OBO* → BO* + O* on Ru(10-15)
functional: harmonic transition-state theory on rev-vdW-DF2
remark: this method missed its lab check on barriers
decadic logarithm of the forward rate coefficient in s⁻¹ at 200 °C: 1.5
decadic logarithm of the forward rate coefficient in s⁻¹ at 300 °C: 3.5
decadic logarithm of the forward rate coefficient in s⁻¹ at 400 °C: 4.9
300 °C reverse rate constant per site at unit coverages, log10(k/s⁻¹): 1.5